First-principles data

- 1T-ZrTe2 (space group P-3m1), +2% uniaxial strain along [11-20]: HSE06+D3(BJ) cell volume per atom 28 Å3/atom